DFT results

Formula; System; Functional; Closest Co(ads)–Si(surf) contact [Å]; Shortest bond from adsorbate Co to surface Co [Å]; Closest C(ads)–Co(surf) contact [Å]; Longest Co-C bond length in the adsorbate [Å]; Length of the longest C-C bond within the adsorbed species [Å]; Longest C-O bond length in the adsorbate [Å]
CoCp(CO)2 adsorbed on Co/Si-terminated CoSi(100) precovered with 5.1 CH3 per nm²; cell cross-section 1.56 nm^2; rev-vdW-DF2; 2.41; 2.61; 1.78; 2.17; 1.45; 1.19